Task: estimate the r²SCAN result for a Sn₆As₂P₃S(100) slab (space group No. 65) (alternative slab cut).
Answer: work function 4.34 eV

Task: estimate the r²SCAN result for Tl₂O (dithallium oxide) (space group No. 164).
Answer: net moment 0.00 μB/atom

Q: What does HSE06 give for Ba(N₃)₂ (barium diazide) (space group No. 12)?
A: The energy of formation is -0.08 eV/atom.
Experimentally, Ba(N3)2 (P21/m) has a formation enthalpy of -22.2 kJ/mol, or -0.0329 eV/atom (298 K).

Task: estimate the r²SCAN+rVV10 result for LiHgBS3 (space group Cc).
Answer: density 4.28 g/cm³, energy above competing phases 37 meV/atom and cohesive energy 3.65 eV/atom

Q: What does PET-MAD, in a cluster expansion on structures that the potential relaxed and DFT didn't give for Sc₄B₃C (space group No. 166) (pair: B C) (remark: or higher)?
A: The disordering temperature by a learned potential's cluster expansion is 4000 K and the temperature of full disorder by a learned potential's cluster expansion is 4000 K.

Task: estimate the r²SCAN result for LuPd₂Zn (space group No. 225).
Answer: density 11.10 g/cm³, energy above competing phases 49 meV/atom, cohesive energy 4.27 eV/atom and states at Fermi level 0.50 per eV per atom

Task: estimate the r²SCAN result for ReO3 (space group I41/amd).
Answer: density 7.73 g/cm³, energy above competing phases 321 meV/atom and states at Fermi level 0.32 per eV per atom
In experiments on ReO3 (Pm-3m), the density is 7.43 g/cm³.

Q: What does HSE06 give for Al₃AsO₆ (space group No. 147)?
A: The theoretical band gap is 5.45 eV.